Computed values

We ran DFT-r2SCAN on Ag2MnSiS4 (space group I-42m) and found that its hole mass (harmonic mean over directions) is 1.029 m_e, its shear modulus (Hill average) is 17.30 GPa, its Young's modulus (Hill average) is 47.67 GPa, its elastic constant C11 is 79.84 GPa, its elastic constant C12 is 57.97 GPa and its elastic constant C13 is 55.70 GPa.

We ran DFT-PBEsol on a Se substitutional on I (Se_I) (1-fold site) in RbC2N2I3 (space group Pmmn, orthorhombic) (substitution level 1/12) and found that its substitution energy is 1.08 eV.

When a neutral Zr-on-S antisite (5-fold site) in Sc6ZrS8 (space group Fm-3m) (30-atom cell) is calculated with MVS, the density of states within about 0.4 eV of the Fermi level is 0.486 states/eV per atom.

We ran DD-PBE0 on MgAl2O4 (space group Cmcm) and found that its theoretical widest gap near the Fermi level is 8.655 eV and its theoretical gap between filled and empty levels is 8.655 eV.

We ran DFT-PBEsol on a neutral Co-on-Fe antisite (site 5 of 5) in Fe7CoB4 (space group Amm2) (36-atom cell) and found that its density of states within about 0.4 eV of the Fermi level is 0.871 states/eV per atom, its spin polarisation near the Fermi level is -10.92 %, its net spin moment of the cell is 36.28 μB and its largest spin moment on one atom is 1.855 μB.

When the GaCr2N(11-20) surface (space group R3m, rhombohedral) (film 4.2 angstroms in thickness) is calculated with DFT-r2SCAN (remark: doubtful), the net magnetic moment is 0.69 μB/atom.

When the (010) surface of Ba2PtPd (space group P21/m) (9.2 Å film) is calculated with LAK (remark: doubtful: it includes the strain energy of another functional's geometry), the surface energy is 0.50 J/m2.

We ran DFT-r2SCAN on a Pd substitutional on Au (Pd_Au) (next to 11 Au and 1 Ti) in Au8Ti (space group I4/mmm, tetragonal) (substitution level 1/24) and found that its lattice constant a is 8.858 Å, its lattice constant c is 3.965 Å, its mean distance from the doped site to its 12 nearest neighbours is 2.902 Å and its change in volume per atom is -0.641 %.

When a neutral Ni-on-Sc antisite (next to 12 Ni and 4 Sc) in Sc3Ni8In (space group R3m) (36-atom cell) is calculated with DFT-r2SCAN, the mean outward shift of the defect site's first shell of neighbours is -0.054 Å and the largest shift of a host atom is 0.249 Å.

When Pb substituting for Pd in FePtPdCu (space group I-4m2) (1 in 8) is calculated with r2SCAN+rVV10 (remark: doubtful), the net spin moment of the cell is 31.35 μB.

When a Te substitutional on Sb (Te_Sb) (site 2 of 8) in ordered Ga0.625Al0.375Sb (space group Cm, monoclinic) (substitution level 1/24) is calculated with DFT-HSE06, the theoretical widest gap near the Fermi level is 0.721 eV and the theoretical gap between filled and empty levels is 0.000 eV.

We ran DFT-PBEsol on Sn4Ir4In2Ba (space group I-42m, tetragonal) and found that its shear modulus (Hill average) is 71.57 GPa, its Young's modulus (Hill average) is 180.2 GPa, its elastic constant C11 is 217.2 GPa, its elastic constant C12 is 54.08 GPa and its elastic constant C13 is 85.68 GPa.